Simulation summary

With r²SCAN+rVV10, we obtain for a Zr atom (bonded to 4 I, and to O of the surface) of intact adsorbed ZrI4 on α-cristobalite SiO2 (101) with silanol number αOH = 4.9 nm⁻² (single silanols) (coverage 0.61 per nm²) a minimum Zr–I bond length of 2.71 Å, a largest bond length d(Zr–I) of 2.77 Å, a bond length between adsorbate Zr and surface O of 2.35 Å and a height above the topmost non-hydrogen atom of the adsorbate-free surface of 2.3 Å.